{"formula": "Ti2InN", "sg": "No. 194", "xc": "DFT (PBEsol)", "ωln including spin–orbit interaction [meV]": 27.4, "λL (clean limit, with SOC) [nm]": 74, "clean-limit coherence length with SOC [nm]": 646, "relative width of the superconducting gap distribution on the Fermi surface (SOC included) [%]": 149, "λ⟨ω²⟩ with SOC [meV²]": 490}
{"formula": "B20 FeGe", "sg": "P213", "case": "(110) surface", "xc": "r2SCAN meta-GGA", "specific surface energy [J/m^2]": 1.1}
{"formula": "alpha-Sr3(PO4)2", "sg": "R-3m", "xc": "HSE06 hybrid DFT", "computed energy band gap [eV]": 7.4}
{"formula": "InGaTeO6", "sg": "No. 150", "xc": "HSE06 hybrid DFT", "computed smallest direct gap [eV]": 3.55, "computed electronic band gap Eg with SOC included [eV]": 3.55}
{"formula": "LiNiBe4", "sg": "No. 216", "xc": "r2SCAN meta-GGA", "superconducting gap variation across the Fermi surface (r2SCAN, SOC-corrected where applicable) [%]": 23, "clean-limit λL (r2SCAN, SOC-corrected where applicable) [nm]": 44, "clean-limit coherence length (r2SCAN, with any SOC correction) [nm]": 140, "λ⟨ω²⟩ (r2SCAN, with any SOC correction) [meV²]": 1370, "ω_log (r2SCAN, with any SOC correction) [meV]": 41.0}
{"formula": "BiCd4O(BO3)3", "sg": "No. 8", "xc": "r2SCAN meta-GGA", "formation enthalpy [eV atom⁻¹]": -1.9}
{"formula": "TbAu2TlAs2", "sg": "No. 194", "xc": "r2SCAN meta-GGA", "volume per atom [Å^3/atom]": 24}
{"formula": "As10Se3(0001) slab", "sg": "No. 166", "xc": "r2SCAN+D4", "work function φ [eV]": 4.3}
{"formula": "CaGeTe2", "sg": "No. 6", "xc": "Boltzmann equation in r2SCAN", "off-diagonal fraction κOD/κL at 300 K (BTE, r2SCAN) [%]": 2.00, "κL,max/κL,min at 300 K (r2SCAN, BTE)": 2.00, "lattice thermal conductivity along the least conductive direction at 300 K (BTE, r2SCAN) [W/m-K]": 2.32, "average phonon broadening relative to mode frequency at 300 K from the BTE with the r2SCAN functional [%]": 1.70, "κl,avg (300 K, phonon BTE, r2SCAN) [W/m-K]": 3.34}
{"formula": "Mn3TeO6", "sg": "R-3", "xc": "r2SCAN meta-GGA", "bulk modulus B0 [GPa]": 133}
{"formula": "AgZnGaS3(101) slab", "sg": "No. 20", "xc": "r2SCAN meta-GGA", "specific surface energy [J/m^2]": 0.5}
{"formula": "ScTe5", "sg": "No. 14", "xc": "HSE06 hybrid DFT", "computed energy band gap [eV]": 0.9}